First-principles data

When an O atom (bonded to 2 In and 2 Zn; 2.83 Å from the defect) at an O vacancy holding two H (charge +2; as one H on metal and a hydroxyl; the missing O was bonded to 2 In and 1 Zn; nearest metals In at 2.1 Å, Zn at 2.1 Å, In at 2.2 Å, Ga at 2.9 Å and Zn at 3.4 Å) in amorphous InGaZnO4 quenched at 3 K/ps is calculated with HSE06 on r2SCAN geometries (remark: such values missed their lab check; a learned potential made the glass), the C_Q (e²qQ/h) of ¹⁷O is -2.48 MHz. We ran LAK on r2SCAN geometries on an O atom (bonded to 2 In and 1 Ga; 3.99 Å from the defect) at interstitial H (charge +1; as a hydroxyl; nearest metals Zn at 2.3 Å, Ga at 2.4 Å, Zn at 2.7 Å, In at 2.8 Å and Ga at 2.9 Å) in amorphous InGaZnO_x (In/Ga/Zn molar ratio 3/1/2) (remark: such values missed their lab check; a learned potential made the glass) and found that its C_Q (e²qQ/h) of ¹⁷O is 5.12 MHz. We ran LAK on r2SCAN geometries on an O atom (bonded to 1 In, 1 Ga and 1 Zn; 3.07 Å from the defect) at interstitial H (charge -1; as H on metal; nearest metals Zn at 1.6 Å, Ga at 2.6 Å, Ga at 2.7 Å, Ga at 3.1 Å and Ga at 3.1 Å) in amorphous InGaZnO_x (In/Ga/Zn molar ratio 2/3/1) (remark: such values missed their lab check; a learned potential made the glass; usually not the lowest form at this charge) and found that its C_Q (e²qQ/h) of ¹⁷O is -4.61 MHz. We ran r2SCAN on an O atom (bonded to 1 Ga and 2 Zn at 1.78 to 1.96 Å) in amorphous InGaZnO_x (In/Ga/Zn molar ratio 1/3/2) (no defects, quench #3) (remark: such values missed their lab check; a learned potential made the glass) and found that its C_Q (e²qQ/h) of ¹⁷O is 5.58 MHz and its ηQ is 0.53. We ran r2SCAN on an O atom (bonded to 3 In and 1 Zn; 2.81 Å from the defect) at interstitial H (charge +1; as a hydroxyl; nearest metals Zn at 2.3 Å, In at 2.6 Å, In at 2.6 Å, Zn at 2.6 Å and In at 3.0 Å) in amorphous InGaZnO_x (In/Ga/Zn molar ratio 4/2/3) (remark: such values missed their lab check; a learned potential made the glass; the structure isn't a minimum in HSE06; includes a lasting rearrangement of the glass) and found that its C_Q (e²qQ/h) of ¹⁷O is 2.34 MHz and its ηQ is 0.18. We ran r2SCAN with semicore states on an O atom (bonded to 4 In at 2.10 to 2.52 Å) in amorphous InGaZnO_x (In/Ga/Zn molar ratio 10/1/1) (no defects, quench #3) (remark: such values missed their lab check; a learned potential made the glass) and found that its C_Q (e²qQ/h) of ¹⁷O is 2.69 MHz. When an O atom (bonded to 3 In and 1 Zn; 2.87 Å from the defect) at an O vacancy holding one H (charge -1; as H on metal; the missing O was bonded to 3 In and 1 Zn; nearest metals Zn at 1.9 Å, In at 2.2 Å, In at 2.6 Å, In at 3.1 Å and Zn at 3.7 Å) in amorphous In-Ga-Zn oxide (In:Ga:Zn = 1:1:2) is calculated with LAK on r2SCAN geometries (remark: such values missed their lab check; a learned potential made the glass; metals trap two of the electrons, and in HSE06 such forms are almost never as stable as charge +1; includes a lasting rearrangement of the glass), the C_Q (e²qQ/h) of ¹⁷O is 1.20 MHz. We ran LAK on r2SCAN geometries on an O atom (bonded to 3 In and 1 Zn; 3.36 Å from the defect) at an O vacancy holding two H (charge +2; as one H on metal and a hydroxyl; the missing O was bonded to 2 In and 2 Zn; nearest metals In at 2.0 Å, Zn at 2.2 Å, In at 2.4 Å, Zn at 2.7 Å and Zn at 3.1 Å) in amorphous InGaZnO_x (In/Ga/Zn molar ratio 3/1/1) (remark: such values missed their lab check; a learned potential made the glass; the sign means little, as η is near 1) and found that its C_Q (e²qQ/h) of ¹⁷O is -1.99 MHz. When an O atom (bonded to 1 In and 3 Zn; 3.98 Å from the defect) at interstitial H (charge -1; as H on metal; nearest metals Zn at 1.7 Å, In at 2.0 Å, Zn at 3.0 Å, In at 3.0 Å and Zn at 3.5 Å) in amorphous In-Ga-Zn oxide (In:Ga:Zn = 2:1:3) is calculated with LAK on r2SCAN geometries (remark: such values missed their lab check; a learned potential made the glass; usually not the lowest form at this charge), the C_Q (e²qQ/h) of ¹⁷O is 2.96 MHz. We ran r2SCAN on an O atom (bonded to 2 In and 2 Zn; 2.27 Å from the defect) at interstitial H (charge +1; as a hydroxyl; nearest metals Zn at 2.3 Å, In at 2.4 Å, In at 2.5 Å, Zn at 2.6 Å and In at 3.0 Å) in amorphous InGaZnO_x (In/Ga/Zn molar ratio 5/1/6) (remark: such values missed their lab check; a learned potential made the glass) and found that its C_Q (e²qQ/h) of ¹⁷O is 1.06 MHz and its ηQ is 0.54. We ran LAK on r2SCAN geometries on an O atom (bonded to 3 Ga; 2.57 Å from the defect) at interstitial H (charge -1; as H on metal; nearest metals Ga at 1.6 Å, Ga at 1.7 Å, Ga at 2.5 Å, Ga at 2.6 Å and Ga at 3.2 Å) in amorphous Ga2O3 (remark: such values missed their lab check; a learned potential made the glass; usually not the lowest form at this charge) and found that its C_Q (e²qQ/h) of ¹⁷O is 4.83 MHz. When an O atom (bonded to 4 In; 2.90 Å from the defect) at an O vacancy holding two H (charge 0; as two H on metals; the missing O was bonded to 3 In; nearest metals In at 1.9 Å, In at 2.1 Å, In at 2.1 Å, In at 3.7 Å and In at 3.7 Å) in amorphous indium gallium oxide with an atomic In:Ga ratio of 3:1 is calculated with LAK on r2SCAN geometries (remark: such values missed their lab check; a learned potential made the glass), the C_Q (e²qQ/h) of ¹⁷O is 3.95 MHz. We ran LAK on r2SCAN geometries on an O atom (bonded to 1 Ga and 3 Zn; 3.79 Å from the defect) at interstitial H (charge -1; as a hydroxyl; nearest metals Zn at 2.4 Å, Zn at 2.5 Å, Ga at 2.8 Å, Ga at 2.9 Å and Zn at 2.9 Å) in amorphous InGaZnO_x (In/Ga/Zn molar ratio 1/3/6) (remark: such values missed their lab check; a learned potential made the glass; it may ionize in a larger cell; metals trap two of the electrons, and in HSE06 such forms are almost never as stable as charge +1) and found that its C_Q (e²qQ/h) of ¹⁷O is -2.03 MHz. When an O atom (bonded to 1 In and 2 Ga at 1.86 to 2.07 Å) in amorphous InGaZnO_x (In/Ga/Zn molar ratio 3/2/1) (no defects, quench #2) is calculated with HSE06 on r2SCAN geometries (remark: such values missed their lab check; a learned potential made the glass), the C_Q (e²qQ/h) of ¹⁷O is 6.52 MHz. When an O atom (bonded to 1 In and 2 Ga; 3.23 Å from the defect) at an O vacancy holding one H (charge -1; as H on metal; the missing O was bonded to 3 Ga; nearest metals Ga at 2.1 Å, Ga at 2.2 Å, Ga at 2.3 Å, Ga at 3.1 Å and Ga at 3.7 Å) in amorphous In-Ga oxide (In:Ga = 1:5) is calculated with r2SCAN (remark: such values missed their lab check; a learned potential made the glass; metals trap two of the electrons, and in HSE06 such forms are almost never as stable as charge +1; includes a lasting rearrangement of the glass), the C_Q (e²qQ/h) of ¹⁷O is 3.50 MHz and the ηQ is 0.56. We ran LAK on r2SCAN geometries on an O atom (bonded to 1 In and 3 Zn; 3.29 Å from the defect) at an O vacancy (charge +2; the missing O was bonded to 2 In and 2 Zn; nearest metals In at 2.2 Å, Zn at 2.5 Å, Zn at 2.5 Å, In at 2.7 Å and In at 3.2 Å) in amorphous In-Zn oxide (In:Zn = 1:3) (remark: such values missed their lab check; a learned potential made the glass; the sign means little, as η is near 1) and found that its C_Q (e²qQ/h) of ¹⁷O is -4.10 MHz. When an O atom (bonded to 3 Ga; 3.75 Å from the defect) at interstitial H (charge +1; as a hydroxyl; nearest metals Ga at 2.5 Å, Ga at 2.5 Å, Ga at 2.7 Å, Ga at 2.7 Å and Ga at 2.8 Å) in amorphous In-Ga-Zn oxide (In:Ga:Zn = 1:4:1) is calculated with r2SCAN (remark: such values missed their lab check; a learned potential made the glass), the C_Q (e²qQ/h) of ¹⁷O is 4.60 MHz and the ηQ is 0.19. When an O atom (bonded to 2 In and 2 Zn at 1.92 to 2.59 Å) in amorphous In-Zn oxide (In:Zn = 1:2) (defect-free, quenched sample 2) is calculated with HSE06 on r2SCAN geometries (remark: such values missed their lab check; a learned potential made the glass), the C_Q (e²qQ/h) of ¹⁷O is 2.13 MHz. When an O atom (bonded to 3 In and 1 Zn; 3.15 Å from the defect) at an O vacancy (charge +2; the missing O was bonded to 1 In and 3 Zn; nearest metals Zn at 2.0 Å, Zn at 2.2 Å, Zn at 2.5 Å, In at 2.6 Å and Zn at 3.4 Å) in amorphous indium zinc oxide with an atomic In:Zn ratio of 1:1 is calculated with r2SCAN (remark: such values missed their lab check; a learned potential made the glass), the C_Q (e²qQ/h) of ¹⁷O is -2.57 MHz and the ηQ is 0.39. We ran LAK on r2SCAN geometries on an O atom (bonded to 1 In, 1 Ga and 1 Zn; 3.28 Å from the defect) at an O vacancy holding one H (charge +1; as H on metal; the missing O was bonded to 3 In and 1 Ga; nearest metals Ga at 1.8 Å, In at 2.4 Å, In at 2.5 Å, In at 2.5 Å and Ga at 3.6 Å) in amorphous In-Ga-Zn oxide (In:Ga:Zn = 2:1:2) (remark: such values missed their lab check; a learned potential made the glass) and found that its C_Q (e²qQ/h) of ¹⁷O is 4.02 MHz. We ran LAK on r2SCAN geometries on an O atom (bonded to 3 In; 3.92 Å from the defect) at interstitial H (charge +1; as a hydroxyl; nearest metals Ga at 2.5 Å, In at 2.5 Å, In at 2.5 Å, Zn at 2.7 Å and In at 3.3 Å) in amorphous InGaZnO_x (In/Ga/Zn molar ratio 4/1/1) (remark: such values missed their lab check; a learned potential made the glass) and found that its C_Q (e²qQ/h) of ¹⁷O is 4.70 MHz. When an O atom (bonded to 3 Ga at 1.83 to 1.90 Å) in amorphous Ga-Zn oxide (Ga:Zn = 5:1) (defect-free, quenched sample 1) is calculated with r2SCAN (remark: such values missed their lab check; a learned potential made the glass), the C_Q (e²qQ/h) of ¹⁷O is 6.66 MHz and the ηQ is 0.39. We ran LAK on r2SCAN geometries on an O atom (bonded to 4 In at 2.11 to 2.22 Å) in amorphous In2O3 (defect-free, quenched sample 1) (remark: such values missed their lab check; a learned potential made the glass) and found that its C_Q (e²qQ/h) of ¹⁷O is 1.91 MHz. When an O atom (bonded to 4 Zn at 1.94 to 2.03 Å) in amorphous In-Ga-Zn oxide (In:Ga:Zn = 5:1:3) (defect-free, quenched sample 3) is calculated with r2SCAN (remark: such values missed their lab check; a learned potential made the glass), the C_Q (e²qQ/h) of ¹⁷O is 3.21 MHz and the ηQ is 0.71.